trigonal PbCu2SiSe4 (No. 152) / r²SCANh / high-frequency dielectric constant: 8.40 / lowest optical phonon frequency ω_opt(Γ): -15 cm-1 / ω_max(Γ) with LO–TO splitting: 432 cm-1